Q: What does r²SCAN+rVV10 give for PuCa₅Te₆ (C2/m, monoclinic)?
A: The N(E_F) is 0.38 per eV per atom.

Task: estimate the DFT-r2SCAN result for Cu₈Hf₃ (Pnma, orthorhombic).
Answer: average net Bader charge per Hf atom 1.54 e and average net Bader charge per Cu atom -0.58 e

Task: estimate the r²SCAN + spin-orbit coupling result for Ti6Fe5Co (Cmmm).
Answer: MCA constant 0.0055 MJ/m³, magneto-crystalline anisotropy energy E_MCA 0.0013 meV per magnetic atom and spin magnetization 0.08 T

Task: estimate the DFT-r2SCAN result for In₂NiBiS₆ (P2₁/m, monoclinic) (remark: With all its spins parallel, the crystal lies 27 meV per spin above this order in r2SCAN+rVV10, which is far less than in the model. So its spins don't follow the model, and none of these values can be relied on).
Answer: mean atomic spin moment of nickel including its induced spin density 0.44 μB